First-principles data

NbRh3 [Pm-3m, no. 221], sodium dopant on a niobium site (Na_{Nb}), 25% Na doping by SCAN -> average DOS within approximately ±0.4 eV of the Fermi level 0.805 states/eV per atom
Ag5Al [Pmmn] by HISS -> average DOS within approximately ±0.4 eV of the Fermi level 0.243 states/eV per atom